Task: estimate the r2SCAN+rVV10 result for the band of the umbrella of SiH3 bonded to Si (one mode per cell) at the reacting site after the step SiH4(g) → SiH3* + H* (at two bonded surface atoms (bare Si and bare Si)) on otherwise H-terminated Si(110) (cell covering 1.3 square nanometres) (remark: the product may have lower forms).
Answer: harmonic normal-mode frequency 865 1/cm and harmonic wavenumber with deuterium substituted for hydrogen 641 1/cm

Q: What does ωB97M-V/SMD//B3LYP-D4 with no outer waters give for aqueous-phase [In(C2H4N4)(OH)(H2O)4]2+ (octahedral, singlet, ligand bound by 1 ring N, protonated at ring N; ligand, in any protonation state: 3-amino-1,2,4-triazole)?
A: The highest occupied orbital eigenvalue εH is -9.188 eV, the E(LUMO) (may correspond to a diffuse state) is 0.067 eV, the continuum solvation energy is -860.7 kJ/mol and the dipole moment (origin at the center of mass) is 5.28 D.

Q: What does RPBE//rev-vdW-DF2 give for CH3N(CH)CH2 on the Al/Rh-terminated (110) surface of RhAl (remark: the same calculation in rev-vdW-DF2 missed its lab check)?
A: The formation energy E_f with respect to gaseous CH4, NH3 and H2 is 4.38 eV.

Q: What does HSE06 on r2SCAN+rVV10 geometries give for Zn+W co-substituted AlN in the zinc blende structure (cation site fractions: Zn 25%, W 8.33%) (zero stress, one Al32Zn12W4N48 special quasirandom structure (SQS)) (remark: not checked against measurements)?
A: The ΔEv relative to wurtzite (anion alignment) is -0.38 eV and the conduction band edge position relative to the wurtzite conduction band edge, aligned at the anions is 0.52 eV.

Task: estimate the rev-vdW-DF2 result for an interstitial F atom beneath the C54-TiSi2(111) surface with Si termination (axes a < b < c, the most weakly bound atom of an adsorbed layer of 4.4 F atoms/nm² (3 per cell), with the others left on the surface, most stable site up to 2.15 Å deep) (remark: the clean surface is partly reconstructed).
Answer: height h of F above the top atoms of the bare surface -1.88 angstrom, F–Si nearest-neighbour distance 1.88 angstrom, F–Ti nearest-neighbour distance 2.00 angstrom, distance between F and its nearest F neighbour in the adsorbed layer 4.53 angstrom and Bader net atomic charge Q(F) -0.92 e

Q: What does PBEsol + Landauer transport give for Mg substituting for Al at the Σ3 (112)[1-10] symmetric tilt grain boundary in CsCl-type NiAl (1.24 solute atoms per nm²) (remark: the same calculation in r2SCAN missed its lab check on pure metals' clean boundaries; may not be converged)?
A: The RA_doped − RA_clean is 0.010 fΩ m², the RA is 0.290 fΩ m², the electron reflection coefficient R (mean) is 23.4 % and the conductance per area from the Landauer formula is 0.8056 ×10¹⁵ S/m².

Q: What does r2SCAN-D4//ωB97X-D3(BJ) give for the gas-phase dissociative ionization e⁻ + Ta(NEt)Br3 → Ta(NEt)Br2 + Br⁺ + 2 e⁻ (remark: not checked against measurements)?
A: The thermodynamic threshold (T = 0 K) is 16.12 eV.

Q: What does transition-state theory on r2SCAN+rVV10 give for the reaction Ru(tmm)(CO)3 → Ru(tmm)(CO)2* + CO (Ru(tmm)(CO)3 = tricarbonyl(trimethylenemethane)ruthenium) at a full inhibitor layer of butanoic acid (bound by nPrCOOH + OH* → C4H7O2* + H2O; 3.4 per nm²), less one molecule per cell, on amorphous SiO2 with 4.1 OH per nm² (1.45 nm² cell, gas at 10 Pa) (remark: not checked against measurements; an unconfirmed saddle; one patch of a glass that a learned potential made; the slab has a lower form; with estimated vibrations)?
A: The log10 of the forward prefactor in s⁻¹ at 250 °C, with the adsorbed state as the initial state is 11.9 and the log10 of the rate constant from the adsorbed state in s⁻¹ at 250 °C is -4.2.

Q: What does HSE06-D3(BJ)//r2SCAN+rVV10 with a ωB97M-V cluster correction give for the reaction Ge2H6(g) → GeH3* + GeH3* (dissociative adsorption) at two bonded surface atoms (bare Ge and bare Ge) on otherwise H-terminated Si(110) (cell cross-section 1.25 nm² parallel to the surface) (remark: r2SCAN+rVV10 missed its lab check on barriers)?
A: The surface reaction barrier from the adsorbed reactant, E_act is 0.89 eV, the apparent activation energy (TS relative to the separated reactants) is 0.35 eV and the overall kinetic barrier (largest cumulative energy climb between any state and a later one) is 0.89 eV.

Task: estimate the a collision-limit estimate on PBE0-D3(BJ) result for the gas-phase reaction TiEt(OMe)3 → TiEt(OMe)2 + OMe (remark: not checked against measurements).
Answer: log₁₀ of the upper-bound high-pressure-limit rate coefficient in s⁻¹ at 200 °C -25.7, log₁₀ of the upper-bound high-pressure-limit rate coefficient in s⁻¹ at 300 °C -17.8 and log₁₀ of the upper-bound high-pressure-limit rate coefficient in s⁻¹ at 400 °C -12.2

Task: estimate the r2SCAN+rVV10 result for a substrate-free Hf0.5Zr0.5O2 film with a thickness of 8 cation layers, cut parallel to the (011) plane of the polar Pca21 crystal (polar c axis, alternating Hf/Zr planes, 1 × (F⁻ added to the positive face, O → F on the negative face) per 37 Å² surface cell) (remark: not checked against measurements).
Answer: average Bader charge per cation in cation layer 7 from the P+ surface 2.69 e and average Bader charge per cation in cation layer 8 from the P+ surface 2.62 e

Q: What does HISS give for substitutional Al on an Zn site with added H near the amorphous HfO2/amorphous InGaZn4O7 interface (depth in a-InGaZn4O7 = 2.3 Å, relative to interface 1) (remark: one site in one model; not checked against measurements)?
A: The DFT reaction energy of passivation against H2 molecules, EF at mid-gap in amorphous InGaZn4O7 (negative values exothermic) is -1.64 eV.

Task: estimate the LC-ωPBE-D3(BJ)/SMD//B3LYP-D4 result for aqueous-phase scission of the germanium–oxygen bond in Ge(OH)2F-OGe(OH)3 (a molecular model for GeO2) by H3PO4 (1 M etchant, 3 more waters treated explicitly, associative channel) (remark: this method missed its lab check).
Answer: Gibbs free energy barrier at 25 °C (largest rise from the reactants or any preceding minimum) 44.2 kJ/mol and per-bond log10 TST rate (rate in s⁻¹) for 1 M etchant at T = 25 °C 5.0

Task: estimate the r2SCAN+rVV10 result for Ir on Pt(100) in pseudomorphic registry (remark: this method missed its lab check on wetting; the program warned about an electronic state).
Answer: incremental formation energy per atom of layer 3 vs. unstrained bulk metal 0.05 eV and first-monolayer subsurface energy relative to the surface overlayer, per atom (negative if burial is favoured) -0.62 eV

Task: estimate the transition-state theory on r2SCAN+rVV10 result for the reaction MoCl5 → MoCl4* + Cl* at a full inhibitor layer of butyltrihydroxysilane (bound by Si(nBu)(OH)3 → SiC4H11O3* + ½ H2; 5.4 per nm²) on W(110) (clean surface) (at a gas pressure of 10 Pa, in a 1.48 nm² simulation cell) (remark: not checked against measurements; each molecule is taken to wait as the bound ion; from a constrained structure, not a true saddle; the adsorbed precursor is ionized, so this holds only at about one per cell; the final products' energy is unknown; the inhibitors move aside, over an unknown barrier; with estimated vibrations).
Answer: log₁₀ of the net reaction rate per surface site (s⁻¹) at 250 °C, side reactions ignored -40.3, log₁₀ of the net reaction rate per surface site (s⁻¹) at 400 °C, side reactions ignored -29.0 and log₁₀ of the net reaction rate per surface site (s⁻¹) at 550 °C, side reactions ignored -23.7

Task: estimate the rev-vdW-DF2 result for the reaction tmm* + O* → CH2C(CH)CH2* + OH* on Ru(10-15) (tmm: trimethylenemethane) (remark: this method missed its lab check).
Answer: energy barrier measured from the isolated adsorbed reactants 1.63 eV